Relaxed structures from a DFT study of an ordered monolayer of the alkyne C20H38 (R-C≡CH → RCC* + ½ H2, R = octadecyl) on bare NiAl(110)

They can include metastable forms, forms that only their symmetry keeps from distorting, and reference structures, such as a clean host or a free molecule. Many lattices were held, and may come from another functional. Learned potentials proposed many of the starting structures, and made any amorphous part.

A slab (8 Al, 20 C, 37 H and 8 Ni atoms), relaxed in rev-vdW-DF2 with the first 8 atoms held:
73
Lattice="5.7149 0 0 0 4.0411 0 0 0 48" pbc="T T F"
Al 1.429 0 1
Al 4.286 0 1
Ni 0 2.021 1
Ni 2.857 2.021 1
Ni 0 0 3.021
Ni 2.857 0 3.021
Al 1.429 2.021 3.021
Al 4.286 2.021 3.021
Al 1.422 4.016 5.044
Ni 2.886 1.994 5.084
Ni 5.682 1.978 5.105
Al 4.298 4.005 5.053
Ni 0.118 0.038 7.117
Ni 2.805 0.04 7.064
Al 1.434 2.043 7.11
Al 4.283 1.971 7.148
C 4.105 3.786 8.322
C 5.15 3.199 8.866
H 1.557 1.479 9.818
C 5.533 2.718 10.23
H 1.952 3.139 10.298
H 4.867 1.868 10.473
C 1.262 2.299 10.505
H 5.256 3.523 10.943
H 3.181 0.64 11.702
C 1.39 1.828 11.956
H 0.704 0.973 12.117
H 3.477 2.289 12.274
C 2.798 1.425 12.386
H 1.024 2.628 12.63
H 4.68 3.814 13.63
C 2.855 0.921 13.828
H 2.189 0.044 13.94
H 4.927 1.43 14.193
C 4.261 0.552 14.299
H 2.44 1.699 14.5
H 0.425 2.959 15.553
C 4.307 0.053 15.743
H 3.645 3.213 15.849
H 0.659 0.576 16.118
C 5.713 3.734 16.221
H 3.881 0.829 16.41
H 1.879 2.107 17.48
C 0.041 3.234 17.665
H 5.098 2.35 17.768
H 2.105 3.766 18.045
C 1.448 2.881 18.147
H 5.325 4.008 18.332
H 3.332 1.258 19.407
C 1.49 2.381 19.591
H 0.834 1.496 19.694
H 3.553 2.915 19.976
C 2.897 2.029 20.075
H 1.057 3.154 20.257
H 4.781 0.408 21.342
C 2.936 1.526 21.518
H 2.281 0.639 21.616
H 4.995 2.066 21.913
C 4.341 1.178 22.008
H 2.497 2.296 22.183
H 0.499 3.592 23.29
C 4.371 0.675 23.451
H 3.716 3.829 23.543
H 0.715 1.209 23.856
C 0.058 0.324 23.951
H 3.929 1.444 24.114
H 1.94 2.735 25.23
C 0.081 3.865 25.396
H 5.13 2.988 25.486
H 2.15 0.336 25.873
C 1.484 3.5 25.881
H 5.365 0.599 26.057
H 1.469 3.099 26.907

A slab (8 Al, 20 C, 37 H and 8 Ni atoms), relaxed in rev-vdW-DF2 with the first 8 atoms held:
73
Lattice="5.7149 0 0 0 4.0411 0 0 0 48" pbc="T T F"
Al 1.429 0 1
Al 4.286 0 1
Ni 0 2.021 1
Ni 2.857 2.021 1
Ni 0 0 3.021
Ni 2.857 0 3.021
Al 1.429 2.021 3.021
Al 4.286 2.021 3.021
Al 4.28 4.017 5.045
Ni 0.029 1.996 5.085
Ni 2.826 1.98 5.105
Al 1.44 4.007 5.053
Ni 2.974 0.041 7.118
Ni 5.665 0.044 7.067
Al 1.427 1.974 7.148
Al 4.291 2.047 7.111
C 1.248 3.785 8.327
C 2.293 3.195 8.868
H 4.429 1.49 9.82
C 2.673 2.705 10.23
H 4.801 3.152 10.312
H 2.017 1.842 10.459
C 4.121 2.302 10.51
H 2.381 3.498 10.95
H 0.333 0.648 11.712
C 4.247 1.824 11.959
H 3.569 0.962 12.113
H 0.617 2.3 12.284
C 5.657 1.431 12.394
H 3.872 2.618 12.637
H 1.818 3.814 13.646
C 5.712 0.928 13.838
H 5.043 0.053 13.949
H 2.071 1.431 14.203
C 1.402 0.555 14.311
H 5.298 1.708 14.509
H 3.273 2.958 15.571
C 1.444 0.061 15.758
H 0.779 3.224 15.866
H 3.514 0.575 16.132
C 2.85 3.737 16.237
H 1.022 0.841 16.423
H 4.723 2.103 17.496
C 2.891 3.24 17.683
H 2.229 2.359 17.788
H 4.959 3.761 18.06
C 4.297 2.879 18.163
H 2.465 4.018 18.348
H 0.459 1.247 19.423
C 4.338 2.38 19.607
H 3.678 1.497 19.711
H 0.69 2.905 19.988
C 0.03 2.022 20.089
H 3.91 3.155 20.274
H 1.909 0.397 21.361
C 0.068 1.523 21.534
H 5.125 0.639 21.635
H 2.129 2.056 21.927
C 1.472 1.171 22.024
H 5.348 2.297 22.197
H 3.342 3.588 23.315
C 1.499 0.672 23.469
H 0.843 3.828 23.563
H 3.558 1.208 23.877
C 2.9 0.323 23.973
H 1.056 1.444 24.129
H 4.778 2.733 25.255
C 2.922 3.867 25.419
H 2.254 2.99 25.511
H 4.992 0.337 25.892
C 4.325 3.501 25.904
H 2.491 0.603 26.078
H 4.31 3.103 26.931

A slab (8 Al, 20 C, 37 H and 8 Ni atoms), relaxed in rev-vdW-DF2 with the first 8 atoms held:
73
Lattice="-2.8575 4.0411 0 -2.8575 -4.0411 0 0 0 48" pbc="T T F"
Ni -2.857 -2.02 1
Al -4.286 0 1
Al -1.429 0 1
Ni -2.857 2.021 1
Al -1.429 -2.021 3.021
Ni -2.857 0 3.021
Ni 0 0 3.021
Al -1.429 2.021 3.021
Al -4.291 -0.017 5.04
Al -1.42 -0.014 5.045
Ni -2.848 -2.036 5.078
Ni -2.872 1.999 5.075
Al -4.282 -2.016 7.068
Al -1.432 -2.005 7.149
Ni -5.607 0.047 7.097
Ni -2.905 0.045 7.082
C -1.607 -0.186 8.374
C -0.521 -0.649 8.924
H -3.788 0.053 9.974
H -2.236 1.952 9.98
C -2.735 2.923 10.174
C -4.553 -0.143 10.747
H -3.523 2.726 10.927
H -5.039 0.827 10.968
H -3.466 -1.703 11.763
H -2.03 0.358 11.84
C -3.901 -0.714 12.006
C -2.812 0.175 12.602
H -4.674 -0.909 12.774
H -3.236 1.168 12.844
H -1.746 -1.413 13.612
H -3.163 -3.381 13.72
C -2.175 -0.421 13.857
C -1.091 0.458 14.474
H -2.962 -0.616 14.611
H -1.521 1.446 14.728
H -2.876 2.905 15.468
H -4.301 0.939 15.594
C -0.452 -0.149 15.722
C -5.087 0.731 16.346
H -1.238 -0.355 16.475
H -2.664 -2.324 16.602
H -4.016 -0.865 17.338
H -2.58 1.206 17.467
C -4.449 0.122 17.594
C -3.367 1 18.219
H -5.234 -0.084 18.346
H -3.8 1.986 18.474
H -2.299 -0.597 19.214
H -3.719 -2.57 19.351
C -2.733 0.39 19.467
C -1.654 1.268 20.097
H -3.522 0.184 20.217
H -2.087 2.256 20.348
H -0.603 -0.334 21.102
H -2.003 -2.323 21.255
C -1.031 0.657 21.352
C -2.808 -2.515 21.991
H -1.827 0.457 22.096
H -3.234 -1.521 22.232
H -4.643 -0.08 23.017
H -3.173 1.958 23.199
C -2.211 -3.128 23.257
C -3.996 1.776 23.917
H -3.023 -3.321 23.985
H -1.561 -1.267 24.145
H -3.007 0.17 24.968
H -4.386 -1.809 25.182
C -3.431 1.164 25.199
H -4.26 0.981 25.908
C -2.369 2.033 25.867
H -2.787 3.009 26.165
H -1.961 1.554 26.771

A slab (8 Al, 20 C, 37 H and 8 Ni atoms), relaxed in rev-vdW-DF2 with the first 8 atoms held:
73
Lattice="-2.8575 4.0411 0 -2.8575 -4.0411 0 0 0 48" pbc="T T F"
Ni -2.857 -2.02 1
Al -4.286 0 1
Al -1.429 0 1
Ni -2.857 2.021 1
Al -1.429 -2.021 3.021
Ni -2.857 0 3.021
Ni 0 0 3.021
Al -1.429 2.021 3.021
Al -1.43 -0.042 5.006
Ni -2.867 -2.069 5.091
Al -4.288 -0.044 5.055
Ni -2.85 1.972 5.091
Ni -2.779 -0.073 7.045
Ni -0.083 -0.075 7.048
Al -4.287 1.859 7.067
Al -4.286 -1.897 7.163
C -1.43 0.665 8.383
C -1.443 -0.65 8.63
H -4.32 1.505 9.7
C -1.441 -1.449 9.915
H -2.171 2.852 10.195
H -2.388 -1.229 10.448
C -3.091 2.898 10.81
H -0.311 -0.108 11.194
H -2.909 0.874 11.523
C -2.989 1.892 11.955
H -3.725 -1.901 12.31
H -3.929 1.898 12.542
C -1.808 2.127 12.896
H -4.749 -0.911 13.359
H -1.626 0.062 13.509
C -1.714 1.059 13.985
H -2.456 -2.763 14.394
H -2.665 1.034 14.554
C -3.41 -2.789 14.959
H -3.495 -1.799 15.45
H -3.268 3.209 15.525
C -0.482 0.156 16.022
H -4.079 0.333 16.431
H -1.434 0.138 16.59
C -5.032 0.316 16.998
H -2.243 -2.74 17.499
H -2.055 2.266 17.549
C -4.973 -0.79 18.052
H -2.853 -0.624 18.452
H -3.066 3.239 18.622
C -3.803 -0.642 19.023
H -3.866 0.34 19.53
H -3.674 -2.736 19.569
C -3.739 -1.751 20.073
H -1.62 -1.575 20.473
H -1.832 2.272 20.644
C -2.57 -1.597 21.045
H -2.638 -0.612 21.548
H -5.284 0.354 21.598
C -2.5 -2.701 22.099
H -3.239 1.522 22.502
H -3.45 -2.724 22.669
C -4.19 1.507 23.071
H -1.402 -1.543 23.561
H -4.039 -0.575 23.652
C -4.121 0.416 24.14
H -2.007 0.62 24.555
H -5.076 0.396 24.703
C -2.962 0.604 25.118
H -3.044 1.598 25.599
H -2.796 -1.468 25.72
C -2.889 -0.475 26.2
H -0.765 -0.247 26.645
H -3.845 -0.497 26.757
C -1.732 -0.26 27.176
H -1.831 0.705 27.701
H -1.686 -1.055 27.937

A slab (20 Al, 40 C, 74 H and 20 Ni atoms), relaxed in rev-vdW-DF2 with the first 20 atoms held:
154
Lattice="2.8575 8.0821 0 -5.7149 4.0411 0 0 0 48" pbc="T T F"
Ni -2.857 2.021 1
Ni 0 2.021 1
Al -4.286 4.041 1
Al -1.429 4.041 1
Al 1.429 4.041 1
Ni -2.857 6.062 1
Ni 0 6.062 1
Al -1.429 8.082 1
Al 1.429 8.082 1
Ni -2.858 10.103 1
Ni 0 0 3.021
Al -1.429 2.021 3.021
Ni -2.857 4.041 3.021
Ni 0 4.041 3.021
Al -4.286 6.062 3.021
Al -1.429 6.062 3.021
Al 1.429 6.062 3.021
Ni -2.857 8.082 3.021
Ni 0 8.082 3.021
Al -1.429 10.103 3.021
Al -4.276 4.013 5.035
Al -1.4 4.033 5.045
Ni -2.872 6.057 5.029
Al -1.456 8.077 5.044
Al 1.44 8.084 5.048
Ni 0.021 10.068 5.024
Ni 0.013 1.982 5.125
Al 1.41 4.024 5.079
Ni 0.019 6.067 5.074
Ni -2.907 10.098 5.087
Ni -2.814 3.998 6.97
Al -1.48 1.963 7.15
Ni -0.116 3.946 7.142
Ni -5.524 4.045 7.121
Al -1.45 6.021 7.102
Al 1.393 6.209 7.13
Ni -2.813 8.086 7.085
Ni -0.124 8.081 7.066
Al -1.403 10.109 7.076
Al -4.213 6 7.155
C 1.397 4.661 8.242
C 1.281 8.116 8.306
C -4.246 7.435 8.679
C 2.366 7.782 8.957
H -1.117 10.215 9.726
H -2.058 6.21 9.775
H -3.616 3.841 9.956
C -4.046 6.978 10.116
H -2.101 7.925 10.187
H -4.488 5.978 10.274
C -2.839 11.406 10.286
C -4.203 3.002 10.376
C -2.549 6.946 10.446
H 2.277 6.486 10.605
H 1.142 3.639 10.791
H 2.624 8.169 11.008
H -1.914 1.69 11.229
H -0.276 5.76 11.377
H -1.721 3.416 11.559
C -3.747 2.691 11.8
H -0.237 7.48 11.782
C -2.233 2.499 11.916
C -2.205 6.588 11.888
C -0.689 6.512 12.082
H -2.665 5.618 12.159
H -1.409 9.865 12.169
H -4.061 3.511 12.477
H -2.637 7.337 12.581
H 0.132 1.311 12.832
H 1.653 5.308 12.965
H 0.204 3.031 13.224
C -1.787 2.181 13.345
H 1.723 7.03 13.366
C -0.271 2.076 13.524
C -0.259 6.167 13.505
C 1.258 6.07 13.668
H 0.595 9.318 13.674
H -0.723 5.208 13.81
H -2.176 2.964 14.027
H -0.656 6.928 14.207
H -3.658 4.896 14.448
H -2.114 8.888 14.551
H -3.579 6.609 14.868
H -2.03 10.609 14.945
C 0.142 1.726 14.956
C 1.696 5.721 15.09
C -4.061 5.653 15.15
H -0.34 0.773 15.252
C -2.503 9.654 15.251
H 1.224 4.766 15.396
H -0.26 2.492 15.649
H 1.306 6.486 15.791
H -1.743 4.41 16.049
H -0.167 8.423 16.136
H -1.658 6.121 16.48
H -0.076 10.142 16.537
C -3.652 5.281 16.576
C -2.069 9.304 16.673
C -2.138 5.163 16.761
C -0.554 9.188 16.838
H -4.134 4.324 16.86
H -2.546 8.352 16.979
H -4.05 6.037 17.282
H -2.456 10.071 17.374
H 0.192 3.916 17.642
H 1.777 7.95 17.732
H -0.99 1.584 18.142
H 0.273 5.628 18.07
C -1.718 4.783 18.181
C -0.128 8.831 18.26
C -0.202 4.669 18.354
C 1.386 8.712 18.435
H -2.195 3.823 18.463
H -0.609 7.878 18.559
H -2.113 5.534 18.893
H -0.518 9.595 18.962
H -3.578 7.469 19.242
H -2.008 11.5 19.352
H -4.776 5.137 19.748
H -3.503 9.186 19.652
C 0.224 4.293 19.774
C -3.975 8.228 19.947
C 1.801 8.347 19.86
C -5.26 4.186 20.046
H -0.249 3.333 20.058
H 1.316 7.394 20.15
H -0.174 5.045 20.484
H -1.453 1.027 20.56
H -1.638 6.985 20.853
H -2.949 2.923 20.977
H -1.555 8.709 21.231
H -2.845 4.648 21.341
C -3.547 7.869 21.37
C -4.848 3.835 21.476
C -2.032 7.759 21.543
C -3.336 3.707 21.659
H -4.022 6.913 21.668
H -2.48 10.971 21.779
H -3.938 8.63 22.074
H -5.234 4.608 22.169
H 0.319 6.523 22.478
H -1.006 2.454 22.608
H 0.411 8.253 22.87
H -0.896 4.183 22.995
C -1.607 7.424 22.973
C -2.923 3.378 23.093
C -0.092 7.308 23.136
C -1.41 3.245 23.262
H -2.09 6.479 23.284
H -3.419 2.441 23.407
H -1.998 8.201 23.657
H -3.306 4.165 23.77
H 0.189 7.057 24.171
H -1.136 2.995 24.298

A slab (20 Al, 40 C, 74 H and 20 Ni atoms), relaxed in rev-vdW-DF2 with the first 20 atoms held:
154
Lattice="-8.5724 8.0821 0 -2.8575 -4.0411 0 0 0 48" pbc="T T F"
Ni -2.857 -2.02 1
Al -4.286 0 1
Al -1.429 0 1
Ni -8.572 2.021 1
Ni -5.715 2.021 1
Ni -2.858 2.021 1
Al -10.001 4.041 1
Al -7.144 4.041 1
Al -4.286 4.041 1
Ni -8.572 6.062 1
Al -4.286 -2.021 3.021
Al -1.429 -2.021 3.021
Ni -5.715 0 3.021
Ni -2.857 0 3.021
Ni 0 0 3.021
Al -7.144 2.021 3.021
Al -4.286 2.021 3.021
Ni -8.572 4.041 3.021
Ni -5.715 4.041 3.021
Al -7.144 6.062 3.021
Al -7.147 0.018 5.043
Al -1.446 0.001 5.047
Ni -8.58 2.049 5.045
Al -7.131 4.043 5.037
Ni -2.867 -2.029 5.074
Al -4.298 0.001 5.069
Ni -5.701 2.016 5.062
Ni -2.887 2.04 5.107
Al -10 4.052 5.062
Ni -8.532 6.061 5.085
Ni -5.718 4.054 6.993
Al -4.298 -1.986 7.121
Ni -5.881 -0.051 7.111
Ni -2.805 -0.014 7.136
Ni -0.128 0.058 7.066
Al -7.154 2.046 7.104
Ni -8.451 4.13 7.087
Al -9.986 6.055 7.092
Al -4.351 2.023 7.201
Al -7.066 6.081 7.205
C -9.825 3.963 8.312
C -4.159 0.154 8.38
C -8.024 7.467 8.867
C -5.258 0.558 8.958
H -7.364 2.287 9.589
H -1.585 0.71 9.702
H -9.467 6.4 10.029
C -8.746 7.232 10.143
C -5.94 0.788 10.26
H -6.689 -0.02 10.381
C -6.659 2.131 10.43
H -5.931 2.963 10.36
C -0.927 0.429 10.546
H -3.056 -2.785 10.661
H -8.029 6.934 10.932
H -5.199 0.661 11.072
H -8.749 3.803 11.056
H -3.168 1.831 11.205
H -2.497 -0.532 11.678
H -8.213 1.405 11.735
C -7.449 2.207 11.734
C -1.775 0.299 11.806
C -8.14 3.556 11.948
H -7.375 4.355 12.018
C -2.533 1.597 12.083
H -4.664 -1.61 12.155
H -6.786 1.992 12.595
H -10.329 5.182 12.601
H -1.146 0.034 12.677
H -4.751 3.133 12.716
H -9.781 2.774 13.118
C -9.014 3.57 13.203
H -4.13 0.747 13.274
C -3.391 1.57 13.345
C -9.707 4.905 13.474
C -4.12 2.889 13.594
H -8.944 5.704 13.566
H -6.235 -0.332 13.664
H -3.351 -1.614 14.141
H -8.399 3.293 14.082
H -2.758 1.328 14.22
H -6.321 4.469 14.226
H -11.323 4.071 14.648
C -10.574 4.883 14.735
H -5.735 2.072 14.781
C -4.984 2.884 14.853
C -2.722 -1.88 15.012
H -1.975 -1.065 15.102
C -5.697 4.212 15.103
H -7.802 0.981 15.182
H -9.946 4.616 15.607
H -4.943 -0.334 15.672
H -4.356 2.633 15.73
H -7.882 5.811 15.757
H -1.474 1.311 16.185
C -3.588 -1.912 16.273
H -7.323 3.401 16.276
C -6.563 4.203 16.361
C -4.316 -0.596 16.546
H -3.572 0.221 16.635
C -7.262 5.533 16.632
H -9.36 2.294 16.727
H -2.959 -2.174 17.146
H -6.528 0.964 17.207
H -5.939 3.931 17.235
H -0.889 -0.97 17.29
H -3.075 2.603 17.714
C -5.183 -0.626 17.804
H -8.888 4.704 17.794
C -8.133 5.51 17.888
C -5.901 0.696 18.08
H -5.151 1.507 18.169
C -8.842 6.835 18.165
H -10.945 3.6 18.265
H -4.557 -0.893 18.677
H -2.471 0.325 18.833
H -8.095 2.276 18.754
H -7.51 5.236 18.762
H -4.665 3.905 19.246
H -1.897 -2.088 19.316
C -6.766 0.669 19.34
C -1.143 -1.282 19.419
C -7.472 1.994 19.625
C -1.852 0.04 19.706
H -6.716 2.798 19.724
H -1.098 0.845 19.813
H -6.14 0.391 20.209
H -9.677 3.567 20.31
H -9.094 6.518 20.291
H -4.025 1.636 20.393
H -3.492 -0.797 20.843
H -6.242 5.2 20.78
C -8.342 1.961 20.883
C -2.727 -0.003 20.959
C -9.048 3.284 21.176
C -3.42 1.323 21.267
H -8.293 4.089 21.275
H -2.655 2.113 21.402
H -2.111 -0.304 21.828
H -7.719 1.676 21.753
H -2.708 -3.242 21.859
H -5.611 2.931 21.947
H -7.788 6.462 22.346
H -5.074 0.476 22.37
C -9.91 3.243 22.439
C -4.313 1.268 22.507
C -10.64 4.558 22.712
C -5.005 2.599 22.806
H -9.926 5.384 22.873
H -4.267 3.392 23.013
H -9.272 2.982 23.305
H -3.706 0.958 23.378
H -2.709 -3.591 23.606
H -5.671 2.526 23.681

A slab (20 Al, 40 C, 74 H and 20 Ni atoms), relaxed in rev-vdW-DF2 with the first 20 atoms held:
154
Lattice="2.8575 8.0821 0 -5.7149 4.0411 0 0 0 48" pbc="T T F"
Ni -2.857 2.021 1
Ni 0 2.021 1
Al -4.286 4.041 1
Al -1.429 4.041 1
Al 1.429 4.041 1
Ni -2.857 6.062 1
Ni 0 6.062 1
Al -1.429 8.082 1
Al 1.429 8.082 1
Ni -2.858 10.103 1
Ni 0 0 3.021
Al -1.429 2.021 3.021
Ni -2.857 4.041 3.021
Ni 0 4.041 3.021
Al -4.286 6.062 3.021
Al -1.429 6.062 3.021
Al 1.429 6.062 3.021
Ni -2.857 8.082 3.021
Ni 0 8.082 3.021
Al -1.429 10.103 3.021
Al -4.303 4.016 5.041
Al -1.431 4.04 5.024
Ni -2.884 6.07 5.032
Ni 0.023 10.083 5.019
Ni 0 2.007 5.106
Ni 0.024 6.035 5.078
Al -4.29 8.058 5.073
Al -1.408 8.068 5.061
Al 1.445 8.063 5.065
Ni -2.888 10.057 5.127
Ni -2.858 4.064 6.96
Al -1.472 2.037 7.125
Ni -0.153 4.048 7.114
Ni -5.59 4.085 7.131
Al -4.277 6.07 7.144
Al -1.469 6.062 7.09
Ni 0.006 8.055 7.113
Ni -2.688 8.166 7.119
Al -1.356 10.128 7.099
Al 1.4 5.978 7.171
C 1.288 3.965 8.298
C 1.297 7.74 8.406
C -3.413 7.379 8.848
C 2.439 7.567 9.003
H -3.466 3.836 9.646
H -2.413 5.767 9.774
H -0.907 10.192 9.823
C -2.871 6.731 10.073
H -1.132 8.023 10.073
C -3.959 3.091 10.297
C -2.607 11.442 10.316
H -3.706 6.487 10.757
C -1.79 7.538 10.816
H 0.063 0.257 10.88
H -3.128 10.642 10.878
H -0.421 5.9 11.039
H -1.332 3.661 11.083
H -1.605 1.921 11.188
H -2.262 8.342 11.414
C -1.829 2.882 11.692
C -3.341 3.112 11.692
C -0.952 6.614 11.701
H 0.665 8.025 11.935
H -3.557 4.087 12.173
H -1.615 6.004 12.344
H -0.969 10.427 12.328
H 0.771 3.461 12.608
H 1.51 5.73 12.559
C 0.07 7.341 12.57
H 0.519 1.71 12.678
C -1.253 2.875 13.108
C 0.258 2.663 13.179
C 1.01 6.383 13.302
H -0.453 7.983 13.307
H 2.638 7.794 13.508
H -1.505 3.834 13.605
H -1.757 2.087 13.701
H 0.418 5.705 13.945
H -2.182 9.539 14.032
C 2.072 7.086 14.145
H -2.89 7.241 14.149
H -3.163 5.495 14.209
C 0.787 2.636 14.613
C -3.421 6.448 14.711
C -2.665 10.161 14.812
H 1.578 7.703 14.921
H -3.889 3.486 14.987
H 0.53 3.59 15.116
H 0.26 1.843 15.18
H -0.111 9.286 15.506
H -3.224 9.458 15.458
C -1.586 10.861 15.635
H -1.143 5.232 15.739
H -0.871 6.978 15.688
C -2.906 6.411 16.149
C -1.399 6.182 16.247
C -0.598 9.897 16.291
H -2.068 11.479 16.419
H -1.823 3.222 16.476
H -3.436 5.615 16.707
H -3.164 7.362 16.656
H -1.151 9.185 16.933
H -0.904 0.944 17.012
C -2.383 2.518 17.121
H 1.152 6.717 17.205
H 0.888 4.969 17.256
C -0.877 6.141 17.683
C -1.403 1.556 17.79
C 0.632 5.918 17.768
H -2.872 3.138 17.899
H 0.225 2.966 17.995
H -1.4 5.341 18.242
H -1.135 7.089 18.195
H 0.894 8.927 18.426
H -4.576 4.729 18.542
C -0.342 2.261 18.633
H -2.519 10.489 18.71
H -2.788 8.743 18.76
C 1.167 5.877 19.199
C -5.085 5.34 19.314
C -3.039 9.692 19.275
H -0.842 2.88 19.404
H -3.442 6.729 19.537
H 0.914 6.826 19.71
H 0.647 5.079 19.763
H 0.061 0.586 19.939
H -2.606 4.417 20.12
C -4.032 6.04 20.172
H -0.464 10.197 20.214
H -0.75 8.454 20.269
C -2.499 9.647 20.704
C -0.992 9.406 20.78
C -3.089 5.067 20.877
H -4.535 6.673 20.929
H -1.414 6.421 21.062
H -2.74 10.598 21.218
H -3.026 8.855 21.27
H -3.682 4.391 21.524
H -0.603 4.114 21.633
H -1.251 1.818 21.737
C -2.006 5.749 21.712
H 1.308 8.149 21.792
C -0.453 9.361 22.21
C 1.053 9.109 22.268
C -1.067 4.76 22.402
H -2.482 6.398 22.474
H 0.659 6.078 22.596
H -0.694 10.313 22.719
H -0.985 8.572 22.773
H -1.659 4.085 23.047
C 0.029 5.432 23.227
H 1.424 9.076 23.305
H 0.687 4.691 23.708
H -0.403 6.062 24.023
